Task: estimate the r²SCAN+rVV10 result for Sc2Zr4O8Se2S [P3m1].
Answer: shear modulus of elasticity 45 GPa and modulus of elasticity in tension 116 GPa

Q: What does r2SCAN give for the TaNb7Mn16Sn8 (110) surface [I4mm]?
A: The surface energy is 1.45 J m-2.

Q: What does r²SCAN+rVV10 give for Ga4Al2Te3S3 [Cm]?
A: The cell volume per atom is 27.0 Å³/atom.

Q: What does r²SCAN+U give for Fe2MoO6 [Cm]?
A: The site magnetic moment (max.) is 3.85 μB, the magnetization is 0.00 T and the energy gain of the FM state over the most stable alternative spin configuration is -196 meV per magnetic atom.

Q: What does r²SCAN+U give for LaMoO4 [P4/nmm]?
A: The calculated lowest direct bandgap is 2.33 eV.

Q: What does r2SCAN give for Rh2O3(II)-type ferric oxide?
A: The bulk modulus is 207 GPa.
Experiment gives Fe2O3 (hematite, R-3c) a bulk modulus of 206.6 GPa (298 K, adiabatic).

Task: estimate the r²SCAN+rVV10 result for Ni3AgAs3 [P63/m].
Answer: cell volume per atom 14.9 Å³/atom

Task: estimate the r²SCAN+D4 result for the Nb2WO5I6 (201) surface [C2].
Answer: surface energy 0.21 J m-2